Simulation summary

r²SCAN+rVV10 predicts that the etch step (*C)3Si• + CH3F(g) → (*C)3SiF + CH3(g) (the dangling bond taking F from CH3F) on 4H-SiC(0001), with one H on each top Si atom (0.98 nm² cell) (remark: on the hexagonally stacked one of this polytype's two terraces) has a highest occupied eigenvalue of the reacted slab, referenced to the vacuum level, with no gas-phase products present of -6.31 eV, a lowest unoccupied energy level of the slab relative to vacuum after the reaction step and removal of any gaseous product of -3.49 eV and a Δμ⊥ per cell (outward positive, post-step minus pre-step surface, any gas product gone) of -0.10 e Å. RPBE//rev-vdW-DF2 gives the reaction Mo(PhMe)2* → Mo(PhMe)* + PhMe* on Mo(110) precovered with 9.1 NH per nm² (1.75 nm² cell) (remark: the layer has a lower arrangement that the search missed; the path may rise further; only an estimate, as no saddle converged; the reactant is unbound in this method, so this means little) an activation energy from the adsorbed reactant of 0.57 eV. r²SCAN predicts that Ti at the Hf position neighboring Si at the Hf position in ferroelectric orthorhombic hafnium oxide (lowest-energy structure taken separately for each charge) (remark: not checked against measurements) has a transition level ε(−/0) measured from the VBM of 3.41 eV, a dε(0/-1)/dP, referenced to the VBM of 3 meV/GPa and a pressure derivative of the (0/-1) level depth below the conduction-band minimum of 8 meV/GPa. rev-vdW-DF2//r²SCAN+rVV10 gives the reaction In(CH3)3(g) → In(CH3)2* + CH3* (dissociative adsorption; In(CH3)2 goes to the N atom and CH3 to the In atom) at two bonded surface atoms (bare In and bare N) on InN(11-20) surface without adsorbates (lateral cell area of 1.40 nm²) (remark: not checked against measurements) a reaction energy from separated reactants to product of -1.85 eV. ωB97X-D3(BJ) gives an intermediate of the gas-phase ligand exchange Ru(acac)2(CO)2 + BH3 → RuH(acac)(CO)2 + BH2OC(CH3)(CHC(CH3)(O)) (singlet, with both the old and the new bonds; acac: acetylacetonate) a molar entropy at 298 K and 1 bar referenced to the isolated reactants of -158.6 J/(mol K), a d(Ru–B) of the additional bond between the reactants of 2.58 Å, a Ru–B Mayer BO (additional inter-reactant bond) of 0.25 and a sum of Hirshfeld charges on the atoms of the first reactant of 0.22 e. r²SCAN+rVV10 gives a shorted metal-ferroelectric-metal structure of Pca2_1 ZrO2(111) with Re(0001) as top and bottom electrodes (6-cation-layer monodomain film, sharp interfaces, hcp Re electrodes strained to the film lattice, P referenced to cubic fluorite) (remark: the same calculation in HSE06 missed its lab check) a φBn at the interface where P points from the electrode into the film of 1.39 eV, an electron Schottky barrier height with polarization pointing toward the interface of 1.18 eV, a p-type Schottky barrier with polarisation pointing away from the interface of 2.99 eV and a hole injection barrier at the electrode to which the polarization points of 3.21 eV. transition-state theory on r²SCAN+rVV10 predicts that the reaction CH3* + H* → CH4(g) (recombinative desorption) at facing atoms of two dimer rows (Ge-CH3 and Ge-H) on clean Ge(001)-(2×1) apart from the reaction site (lateral cell area of 2.56 nm²) (remark: this method missed its lab check on barriers) has a log10(k/s⁻¹) at 300 °C of -4.0, a log10(k/s⁻¹) at 400 °C of -1.5 and a log10(k/s⁻¹) at 500 °C of 0.4. rev-vdW-DF2 with spin-orbit coupling predicts that single-layer PtS2 stacked on polar single-layer Al2Te3 with the α-In2Se3 structure (commensurate 2×2/√3×√3 heterobilayer, twist angle 30°, strain applied to the polar layer, whose dipole points away from PtS2 on its 6-fold coordinated face) (remark: not checked against measurements) has a calculated energy gap of 0.76 eV.